Calculated properties

At the r²SCAN+rVV10 level, a Cl atom (bonded to Si of the surface) of reacted Si2Cl6 (split into Cl5Si2 (on Ge) and Cl (on Si)) on adsorbate-free (100) surface of Si₀.₅Ge₀.₅ with p(2×2)-ordered tilted dimers (surface coverage 0.82 nm⁻²) (remark: one random arrangement of the alloy; other products may be lower) shows a Cl–Si(surf) bond length of 2.08 Å and a height relative to the topmost heavy atom of the surface before adsorption of 1.5 Å.